First-principles data

1. Li3TaO4 [I-43m]: HSE06 enthalpy of formation -2.58 eV/atom
2. Hf10MoWCu4 [Cmmm]: MACE-MPA-0 (machine-learned potential) (remark: doubtful: it relaxed to a cell whose proportions differ from the given one's by over 8%) enthalpy of formation -0.03 eV/atom
3. YScCS [R3m]: r²SCAN enthalpy of formation -1.57 eV/atom
4. GeHfO8SiTi [Imm2]: BEEF-vdW enthalpy of formation -2.62 eV/atom
5. C2Cu2LuY [Fmmm]: HSE06 enthalpy of formation -0.23 eV/atom
6. Co4Cu [R-3m]: MACE-MPA-0 (machine-learned potential) enthalpy of formation 0.05 eV/atom
7. HfNZr2 [Immm]: OFR2 (remark: doubtful: it includes the strain energy of another functional's geometry) enthalpy of formation -1.04 eV/atom
8. Ca2MgTeS2 [Immm]: SevenNet-0 (machine-learned potential) enthalpy of formation -1.64 eV/atom
9. Cd5SSe4 [I-4m2]: PBEsol enthalpy of formation -0.58 eV/atom
10. SmScO3 [Pnma]: MACE-MPA-0 (machine-learned potential) enthalpy of formation -3.66 eV/atom
11. half-Heusler NiSbTi: MACE-MPA-0 (machine-learned potential) enthalpy of formation -0.59 eV/atom
12. Zr3Co4Ge4 [Immm]: SevenNet-0 (machine-learned potential) enthalpy of formation -0.65 eV/atom
13. LuHOS [P21/m]: HSE06 enthalpy of formation -2.16 eV/atom
14. HfSSe3Ta [Pm]: TM (remark: doubtful: it includes the strain energy of another functional's geometry) enthalpy of formation -1.15 eV/atom
15. OsSSb [P21/c]: MS-PBEl (remark: doubtful: it includes the strain energy of another functional's geometry) enthalpy of formation -0.16 eV/atom
16. Pd5Te [C2/m]: HSE06 (remark: doubtful: it includes the strain energy of another functional's geometry) enthalpy of formation -0.33 eV/atom
17. Nb3W2Mo2 [R-3m]: HSE06 (remark: doubtful: it includes the strain energy of another functional's geometry) enthalpy of formation -0.09 eV/atom
18. RhSnTe [P21/c]: PET-OMAD-S+D3(BJ) (machine-learned potential) enthalpy of formation -0.55 eV/atom
19. CdIn2GeAs4 [I-42m]: r²SCAN enthalpy of formation -0.27 eV/atom
20. Au3SSe3Ta [R3m]: PBEsol enthalpy of formation -0.31 eV/atom
21. AsPd2Te [P21/c]: PBEsol enthalpy of formation -0.36 eV/atom
22. Mo3NbS4Se4 [Cm]: HSE06+D3(BJ) (remark: doubtful: it includes the strain energy of another functional's geometry) enthalpy of formation -0.94 eV/atom
23. FrLuS2 [P63/mmc]: r²SCAN enthalpy of formation -2.06 eV/atom
24. C4MoTaZr2 [R3m]: r²SCAN+SOC (remark: doubtful: it includes the strain energy of another functional's geometry) enthalpy of formation -0.70 eV/atom